the reaction Al(CH3CH(CH2)CH3)3Cl* → Al(CH3CH(CH2)CH3)3* + Cl* on Al/Cu-terminated θ-CuAl2(101) by rev-vdW-DF2 => Al-Cl distance in the transition state (breaking bond) 4.05 Å, magnitude of the transition state's imaginary frequency (rigid slab) 45 cm-1, net Bader charge on the adsorbate in the transition state -0.89 e, zero-point correction to the forward barrier 0.01 eV
reaction AlCpCl* → Al(Cp)* + Cl* on Al-terminated NiAl(100) by rev-vdW-DF2 => Al-Cl distance in the transition state (breaking bond) 3.10 Å, magnitude of the transition state's imaginary frequency (rigid slab) 78 cm-1, net Bader charge on the adsorbate in the transition state -3.33 e, zero-point correction to the forward barrier -0.02 eV